| compound | space group | method | result |
|---|---|---|---|
| CaCu<sub>3</sub>SnTc<sub>3</sub>O<sub>12</sub> | Pmmn | r²SCAN+U | shear modulus 98 GPa; Young's modulus 255 GPa |
| CuPO<sub>3</sub> | Pma2 | r2SCAN meta-GGA | formation energy -1.64 eV per atom |